Calculated properties

## monoclinic In4 La3 Mg2(010) slab (C2/m, #12), 5.0 Å thick film
PBEsol results
density of states within about 0.2 eV of the Fermi level: 0.981 states/eV per atom

## trigonal Ca1 Mg2 S3 (P-3m1, #164), point defect V_{Ca}×, supercell of 24 atoms
TASK results
remark: doubtful: the moment doesn't fit the electron count, so bands are partly filled on this k-mesh
net spin moment of the cell: 1.822 μB
largest spin moment on one atom: 0.151 μB

## cubic N1 Zn3 Zr3 (Fd-3m, #227), point defect O_{N}, 1 in every 4 substituted
HSE06 results
remark: doubtful: the average over energy may be far from the value at the Fermi level itself, and can even change the other way
density of states within about 0.4 eV of the Fermi level: 0.520 states/eV per atom

## orthorhombic ordered Ba0.5Sr0.5O (Cmmm, #65)
WC results
remark: doubtful: it includes the strain energy of another functional's geometry
energy of mixing from BaO and SrO in the P42/mnm structure: 6.441 meV/atom

## FrK2H3 (P-3m1), (11-20) surface, 8.3 Å film
r2SCAN results
surface energy: 0.25 J/m²

## SrMg2PtSi (I4mm)
HSE06 results
density of states within about 0.2 eV of the Fermi level: 0.302 states/eV per atom

## rhombohedral ordered In0.25Ga0.75P0.5As0.5 (R3m, #160), point defect As_{i}×, 48-atom host supercell, chemical potentials taken from the elemental phases
MACE-MPA-0+D3(BJ) (machine-learned potential) results
defect formation energy: 2.25 eV

## cubic ordered TaW0.5Mo0.5 (F-43m, #216), point defect Nb_{Mo}, 1 in every 8 substituted
PBEsol results
substitution energy: 0.23 eV

## hexagonal Bi1 K1 Pb1 (P63mc, #186)
PET-OMAD-S (machine-learned potential) results
energy of formation: -0.24 eV per atom

## monoclinic Al2 Ni1 Pt3 (C2/m, #12)
r2SCAN results
density of states within about 0.4 eV of the Fermi level: 0.387 states/eV per atom

## La2Rh3ZnP4 (P-4m2), neutral P vacancy (site 2 of 3), 30-atom cell, from the pure elements
PBEsol results
defect formation energy: 1.96 eV

## MgZnBi, sheet
HSE06 results
computed gap between filled and empty levels: 0.000 eV

## orthorhombic Ag1 Cu5(100) slab (Cmmm, #65), 10.9 Å thick film
BEEF-vdW results
density of states within about 0.2 eV of the Fermi level: 0.288 states/eV per atom

## orthorhombic Co1 Hf1 Si3(010) slab (Cmmm, #65), 10.2 Å thick film
PBEsol results
density of states within about 0.2 eV of the Fermi level: 0.759 states/eV per atom

## cubic Co1 Nb1 O6 Sr2 (Fm-3m, #225), point defect Co_{Nb}×, supercell of 40 atoms
r2SCAN results
remark: doubtful
net spin moment of the cell: 10 μB

## cubic Fe1 S1 Se1(001) slab (P213, #198), 13.8 Å thick film
HSE06 results
computed smallest direct gap: 2.569 eV